With mTASK, we obtain for VGaO3 (space group P63/mmc) a largest local spin magnetic moment μ_spin of 2.023 μB.

With HSE06, we obtain for neutral antisite Pd on the Fe sublattice (Pd_Fe) in Fe2RhPd (space group P4/mmm) (32-atom cell) a largest local spin magnetic moment μ_spin of 3.732 μB.

With r2SCAN, we obtain for the (110) surface of MoGeO4 (space group I41md) (6.8 Å film) (remark: doubtful) a largest local spin magnetic moment μ_spin of 0.000 μB.

With LDA, we obtain for ScNiF5 (space group C2/c) (remark: not the ground state) a largest local spin magnetic moment μ_spin of 1.681 μB.

With r2SCAN, we obtain for a (100) slab of RhAg2F8 (space group C2/m) (9.6 Å film) a largest local spin magnetic moment μ_spin of 0.956 μB.

With HSE06, we obtain for ZrMoO4 (space group I41/amd) (remark: doubtful) a largest local spin magnetic moment μ_spin of 1.454 μB.

Calculations on Ba2LaRuS5O (space group I4mm) with HSE06 (remark: not the ground state) yield a largest local spin magnetic moment μ_spin of 1.624 μB.

With mBEEF, we obtain for a neutral vacancy on the Cs sublattice (V_Cs) in CsTaP2O8 (space group C2/m) (48-atom cell) a largest local spin magnetic moment μ_spin of 0.084 μB.

With PBEsol, we obtain for a Re-on-Si substitution (Re_Si) (site 1 of 2) in silicon dioxide (space group Ibam) (1 in 12) (remark: doubtful: two programs disagree under PBEsol) a largest local spin magnetic moment μ_spin of 0.491 μB.

With r2SCAN, we obtain for a (110) slab of Heusler ErAu2In (4.9 Å film) a largest local spin magnetic moment μ_spin of 2.621 μB.

Calculations on a Cd-on-Ta substitution (Cd_Ta) in monoclinic lanthanum tantalate (1 in 4) with r2SCAN yield a largest local spin magnetic moment μ_spin of 0.635 μB.

With HSE06, we obtain for a Sr-on-Rb substitution (Sr_Rb) (12-fold site) in Rb3CrH6 (space group Fm-3m) (1 in 12) a largest local spin magnetic moment μ_spin of 2.968 μB.